wurtzite AlN in P6_3mc, Au_Al center, charge -1, spin 1/2, about C3v symmetry, nucleus: N with 4 Al at 1.91 Å, 3.05 Å from the atom with the most spin by r²SCAN on HSE06 geometries -> quadrupole coupling eQVzz/h of ¹⁴N 0.21 MHz, net spin on the atom (in its Voronoi cell) 0.043 electrons
wurtzite GaN, Mn_Ga–Be_Ga complex, charge -1, spin 2, about Cs symmetry, nucleus: N with 1 Be at 1.83 Å, 1 Mn at 1.92 Å and 2 Ga at 1.97 Å, 1.92 Å from the atom with the most spin by r²SCAN on HSE06 geometries (remark: the sign means little, as η is near 1) -> quadrupole coupling eQVzz/h of ¹⁴N -1.46 MHz